Computed values

Q: What does HSE06@PBE give for rhombohedral Bi1 Li6 Sb1 (R-3m, rhombohedral) ((0001)-plane biaxial strain: +0.5%)?
A: The computed band gap is 0.96 eV.

Q: What does MACE-MPA-0 (machine-learned potential) give for trigonal Hf1 N4 Nb1 Ta2 (P3m1, trigonal) (P3m1 ordering, 10% unlike pairs)?
A: The C44 is 150.7 GPa, the maximum zone-centre phonon frequency ω_max of the modelled cell is 630.2 cm-1 and the E − E(P3m1 order, 20% unlike pairs) is 0.307 meV/atom.

Task: estimate the DFT (PBE) result for cubic BaZrO3 (Pm-3m).
Answer: relative permittivity εr (electronic contribution, averaged over directions) 4.877, directionally averaged long-wavelength refractive index 2.208 and birefringence n∥ − n⊥ relative to the optic axis 0.000
When BaZrO3 (Pm-3m) is measured, the electronic permittivity is 4.

Task: estimate the DFT (PBE) result for rhombohedral C2 Cu1 Fe1 O6 (R-3, rhombohedral).
Answer: net magnetization 0.50 μ_B/atom